{"formula": "a-Al-Hf-O-N (cation ratio Al:Hf = 57:43, N/(N+O) = 0.5)", "xc": "r2SCAN+rVV10", "remark": "a learned potential made the glass", "κ_min (Cahill-Pohl, 300 K) [W/mK]": 1.1, "high-temperature limit of the Cahill-Pohl minimum thermal conductivity [W/mK]": 1.3, "longitudinal elastic wave speed [km s⁻¹]": 5.94, "transverse elastic wave velocity [km s⁻¹]": 3.23}
{"formula": "amorphous In19Te81", "xc": "r2SCAN+rVV10", "remark": "a learned potential made the glass; its conductivities tend to be high", "κ_min (Cahill-Pohl, 300 K) [W/mK]": 0.24, "high-temperature limit of the Cahill-Pohl minimum thermal conductivity [W/mK]": 0.24, "longitudinal elastic wave speed [km s⁻¹]": 2.26, "transverse elastic wave velocity [km s⁻¹]": 1.21}
{"formula": "a-Ge–Sb–Te (23 at.% Ge, 42 at.% Sb and 35 at.% Te)", "xc": "r2SCAN+rVV10", "remark": "a learned potential made the glass; its conductivities tend to be high", "κ_min (Cahill-Pohl, 300 K) [W/mK]": 0.29, "high-temperature limit of the Cahill-Pohl minimum thermal conductivity [W/mK]": 0.29, "longitudinal elastic wave speed [km s⁻¹]": 2.51, "transverse elastic wave velocity [km s⁻¹]": 1.39}
{"formula": "a-Si-Zr-O-N (cation ratio Si:Zr = 76:24, N/(N+O) = 0.25)", "xc": "r2SCAN+rVV10", "remark": "a learned potential made the glass", "κ_min (Cahill-Pohl, 300 K) [W/mK]": 1.1, "high-temperature limit of the Cahill-Pohl minimum thermal conductivity [W/mK]": 1.3, "longitudinal elastic wave speed [km s⁻¹]": 6.35, "transverse elastic wave velocity [km s⁻¹]": 3.61}
{"formula": "amorphous La52Al48 oxynitride with 18% N", "xc": "r2SCAN+rVV10", "remark": "a learned potential made the glass", "κ_min (Cahill-Pohl, 300 K) [W/mK]": 0.87, "high-temperature limit of the Cahill-Pohl minimum thermal conductivity [W/mK]": 0.97, "longitudinal elastic wave speed [km s⁻¹]": 5.21, "transverse elastic wave velocity [km s⁻¹]": 2.69}
{"formula": "a-Zn-Sn-O (cation ratio Zn:Sn = 52:48)", "xc": "r2SCAN+rVV10", "remark": "a learned potential made the glass", "κ_min (Cahill-Pohl, 300 K) [W/mK]": 0.98, "high-temperature limit of the Cahill-Pohl minimum thermal conductivity [W/mK]": 1.1, "longitudinal elastic wave speed [km s⁻¹]": 5.32, "transverse elastic wave velocity [km s⁻¹]": 2.68}
{"formula": "amorphous Hf48Si25Zr17Al10 oxide", "xc": "r2SCAN+rVV10", "remark": "a learned potential made the glass", "κ_min (Cahill-Pohl, 300 K) [W/mK]": 0.94, "high-temperature limit of the Cahill-Pohl minimum thermal conductivity [W/mK]": 1.0, "longitudinal elastic wave speed [km s⁻¹]": 4.91, "transverse elastic wave velocity [km s⁻¹]": 2.69}
{"formula": "amorphous aluminum yttrium oxide (Y/(Al+Y) = 0.34)", "xc": "r2SCAN+rVV10", "remark": "a learned potential made the glass", "κ_min (Cahill-Pohl, 300 K) [W/mK]": 1.2, "high-temperature limit of the Cahill-Pohl minimum thermal conductivity [W/mK]": 1.4, "longitudinal elastic wave speed [km s⁻¹]": 6.55, "transverse elastic wave velocity [km s⁻¹]": 3.46}
{"formula": "a-In-Sn-O (cation ratio In:Sn = 64:36)", "xc": "r2SCAN+rVV10", "remark": "a learned potential made the glass", "κ_min (Cahill-Pohl, 300 K) [W/mK]": 0.92, "high-temperature limit of the Cahill-Pohl minimum thermal conductivity [W/mK]": 1.0, "longitudinal elastic wave speed [km s⁻¹]": 5.13, "transverse elastic wave velocity [km s⁻¹]": 2.58}
{"formula": "amorphous Al71Mg29 oxide", "xc": "r2SCAN+rVV10", "remark": "a learned potential made the glass", "κ_min (Cahill-Pohl, 300 K) [W/mK]": 1.4, "high-temperature limit of the Cahill-Pohl minimum thermal conductivity [W/mK]": 1.9, "longitudinal elastic wave speed [km s⁻¹]": 7.92, "transverse elastic wave velocity [km s⁻¹]": 4.33}
{"formula": "an amorphous solid of 62.5% Si3N4, 37.5% AlN by moles", "xc": "r2SCAN+rVV10", "remark": "a learned potential made the glass", "κ_min (Cahill-Pohl, 300 K) [W/mK]": 1.6, "high-temperature limit of the Cahill-Pohl minimum thermal conductivity [W/mK]": 2.5, "longitudinal elastic wave speed [km s⁻¹]": 10.0, "transverse elastic wave velocity [km s⁻¹]": 5.88}
{"formula": "amorphous Ge39Si11S50", "xc": "r2SCAN+rVV10", "remark": "a learned potential made the glass; its conductivities tend to be high", "κ_min (Cahill-Pohl, 300 K) [W/mK]": 0.47, "high-temperature limit of the Cahill-Pohl minimum thermal conductivity [W/mK]": 0.49, "longitudinal elastic wave speed [km s⁻¹]": 3.44, "transverse elastic wave velocity [km s⁻¹]": 1.96}